{"formula": "rock-salt strontium oxide", "sg": "Fm-3m", "lab value": "bulk modulus = 91 GPa", "xc": "SevenNet-l3i5+D3(BJ) (machine-learned potential)", "K_0 [GPa]": 86}
{"formula": "cubic intermetallic TiNiAl2", "sg": "Fm-3m", "xc": "GGA-PBE", "K_0 [GPa]": 120}